Compound  Space group  System  Functional  Remark  ω_max(Γ) [cm^-1]
Zn2AsBr  P3m1, no. 156  -  LDA  without LO-TO splitting  252
cubic Laves phase LaNi2  -  -3% biaxial strain in the (001) plane  PET-OMAD-S (machine-learned potential)  without LO-TO splitting  253